{"formula": "beta-As2Te3", "case": "Ag-for-As substitution (AgAs), 1/14 substitution", "xc": "mBEEF", "remark": "doubtful: it includes the strain energy of another functional's geometry", "ΔE_sub [eV]": 0.3}
{"formula": "Ti2Pt9In", "sg": "P4/mmm", "case": "Mo substituting for Ti, 1 in 4", "xc": "r2SCAN meta-GGA", "ΔE_sub [eV]": 3.1}
{"formula": "ordered Al0.5Ga0.5", "sg": "#38", "case": "Cd-for-Al substitution (CdAl) (next to 8 Al and 2 Ga), 1/15 substitution", "xc": "PET-OMAD-S (machine-learned potential)", "ΔE_sub [eV]": 0.3}
{"formula": "thortveitite-type Sc2Ge2O7", "case": "Sn-for-Ge substitution (SnGe), 1/6 substitution", "xc": "MS-B86bl", "remark": "doubtful: it includes the strain energy of another functional's geometry", "ΔE_sub [eV]": 1.3}
{"formula": "Ba4PtPd2", "sg": "#122", "case": "Al-for-Pt substitution (AlPt), 1/4 substitution", "xc": "vdW-DF-cx", "remark": "doubtful: it includes the strain energy of another functional's geometry", "ΔE_sub [eV]": 1.8}
{"formula": "Sc5PtAu4", "sg": "#123", "case": "Ti-for-Sc substitution (TiSc) (site 2 of 3), 1/20 substitution", "xc": "r2SCAN meta-GGA", "ΔE_sub [eV]": 1.2}
{"formula": "IrSn2", "sg": "#225", "case": "vanadium-for-Sn substitution, 1/16 substitution", "xc": "OFR2", "remark": "doubtful: it includes the strain energy of another functional's geometry", "ΔE_sub [eV]": -0.1}
{"formula": "Y4Sb3Bi", "sg": "#221", "case": "Se-for-Bi substitution (SeBi), 1/4 substitution", "xc": "HSE06 hybrid DFT", "remark": "doubtful: it includes the strain energy of another functional's geometry", "ΔE_sub [eV]": -1.9}
{"formula": "Mg3Ru2Ga3", "sg": "#189", "case": "Ni-for-Ru substitution (NiRu), 1/6 substitution", "xc": "r2SCAN meta-GGA", "ΔE_sub [eV]": 0.2}
{"formula": "Zn4SeTe3", "sg": "P-43m", "case": "P substituting for Se, 1 in 4", "xc": "PET-OMAD-S (machine-learned potential)", "ΔE_sub [eV]": 1.2}
{"formula": "Nb4AlSiC2", "sg": "#187", "case": "In-for-Si substitution (InSi), 1/4 substitution", "xc": "BEEF-vdW", "remark": "doubtful: it includes the strain energy of another functional's geometry", "ΔE_sub [eV]": 1.4}
{"formula": "ordered Ga0.625Al0.375P", "sg": "#8", "case": "N-for-P substitution (NP) (site 4 of 8), 1/16 substitution", "xc": "r2SCAN meta-GGA", "ΔE_sub [eV]": 0.9}
{"formula": "MgPb4Se5", "sg": "#12", "case": "Li-for-Pb substitution (LiPb) (site 1 of 2), 1/12 substitution", "xc": "DFT (PBEsol)", "remark": "doubtful", "ΔE_sub [eV]": -0.5}
{"formula": "Y2Co5Ni5", "sg": "#47", "case": "Pd-for-Ni substitution (PdNi) (next to 4 Co and 4 Ni), 1/10 substitution", "xc": "DFT (PBEsol)", "ΔE_sub [eV]": -0.2}
{"formula": "Sb2AsS2", "sg": "#12", "case": "Pb-for-As substitution (PbAs), 1/6 substitution", "xc": "HSE06+D3(BJ)", "remark": "doubtful: it includes the strain energy of another functional's geometry", "ΔE_sub [eV]": 1.2}
{"formula": "L12 FePd3", "case": "Ca-for-Pd substitution (CaPd), 1/24 substitution", "xc": "r2SCAN+rVV10", "remark": "doubtful: it includes the strain energy of another functional's geometry", "ΔE_sub [eV]": 0.1}
{"formula": "enargite-type Cu3SbS4", "case": "Ru-for-Sb substitution (RuSb), 1/4 substitution", "xc": "DFT-LDA", "remark": "doubtful: it includes the strain energy of another functional's geometry", "ΔE_sub [eV]": 0.0}
{"formula": "ordered In0.625Al0.375P0.375As0.625", "sg": "#6", "case": "Sb-for-As substitution (SbAs) (site 5 of 5), 1/10 substitution", "xc": "PET-OMat-S+D3(BJ) (machine-learned potential)", "ΔE_sub [eV]": 0.7}
{"formula": "CrFeIr2", "sg": "Pmm2", "case": "W substituting for Cr, 1 in 8", "xc": "DFT (PBEsol)", "remark": "doubtful: the cells may be in different spin or electronic states, so their differences needn't come from the stated change", "ΔE_sub [eV]": 0.0}
{"formula": "Mg2Ga", "sg": "P-62m", "case": "Sn substituting for Mg (13-fold site), 1 in 18", "xc": "DFT (PBEsol)", "ΔE_sub [eV]": 0.3}
{"formula": "ordered Ga0.625Al0.375Sb", "sg": "#35", "case": "Se-for-Sb substitution (SeSb) (next to 3 Al and 1 Ga), 1/16 substitution", "xc": "r2SCAN meta-GGA", "ΔE_sub [eV]": 0.0}
{"formula": "Pd6Cu2Ge", "sg": "#12", "case": "Bi-for-Ge substitution (BiGe), 1/4 substitution", "xc": "SG4", "remark": "doubtful: it includes the strain energy of another functional's geometry", "ΔE_sub [eV]": 1.1}
{"formula": "Cu2HgSnS4", "sg": "I-42m", "case": "Li substituting for Hg, 1 in 4", "xc": "PET-OMAD-S (machine-learned potential)", "ΔE_sub [eV]": -1.9}
{"formula": "Sc3PtNi2", "sg": "P4/mmm", "case": "Zr substituting for Sc (8-fold site), 1 in 12", "xc": "r2SCAN meta-GGA", "remark": "doubtful", "ΔE_sub [eV]": 0.2}